Computed values

Calculations on trigonal EuMn2P2 in P-3m1 with PBEsol yield a density of states within about 0.2 eV of the Fermi level of 0.868 states/eV per atom, a spin polarisation near the Fermi level of 39.49 % and a largest spin moment on one atom of 6.400 μB.